{"compound": "amorphous InGaZnO4 (cooled at 3 K/ps)", "system": "O atom (of a hydroxyl; neighbours Ga at 2.04 Å (which has 5 O), Zn at 2.16 Å (5 O), In at 2.18 Å (6 O); H at 1.001 Å; 1.0 Å from the defect) at interstitial H (charge +1; as a hydroxyl; nearest metals Zn at 2.3 Å, Ga at 2.4 Å, Zn at 2.4 Å, In at 2.6 Å and Zn at 2.7 Å)", "method": "HSE06 on r²SCAN geometries", "remark": "such values missed their lab check; a learned potential made the glass", "¹⁷O NMR quadrupolar coupling parameter C_Q [MHz]": -4.53, "quadrupole asymmetry parameter η": 0.87}